DFT results

Formula & Symmetry & System & Functional & Remark & Result \\
\hline
Mg4GaSn3 & P4/mmm, tetragonal & neutral antisite gallium on the tin sublattice (site 1 of 2), 32-atom host supercell & HSE06 hybrid DFT & doubtful & density of states within about 0.4 eV of the Fermi level 0.384 states/eV per atom \\
Hf3Ta3ZrV2 & R3, rhombohedral & - & r2SCAN meta-GGA & - & density of states within about 0.4 eV of the Fermi level 1.195 states/eV per atom \\
MgLaRhSi2 & I-4m2, tetragonal & germanium substitutional on silicon, 1-in-10 replacement & DFT (PBEsol) & - & density of states within about 0.4 eV of the Fermi level 0.490 states/eV per atom \\
Nb5B2As & Fmmm, orthorhombic & neutral hydrogen interstitial, 32-atom host supercell & rev-vdW-DF2 & - & density of states within about 0.4 eV of the Fermi level 0.330 states/eV per atom \\
Sn2Si3 & Cm, monoclinic & - & HSE03 & doubtful: the average over energy may be far from the value at the Fermi level itself, and can even change the other way & density of states within about 0.4 eV of the Fermi level 0.042 states/eV per atom \\
Fe5Ir4 & I4/mmm, tetragonal & - & r2SCAN+rVV10 & not the ground state & density of states within about 0.4 eV of the Fermi level 0.911 states/eV per atom; spin polarisation near the Fermi level -5.92 %; largest spin moment on one atom 3.055 μB \\
BaAl4 & I4/mmm, tetragonal & - & MS2 & - & density of states within about 0.4 eV of the Fermi level 0.258 states/eV per atom \\
Sr4SbTe3 & Pm-3m, cubic & - & r2SCAN+SOC & - & density of states within about 0.4 eV of the Fermi level 0.514 states/eV per atom \\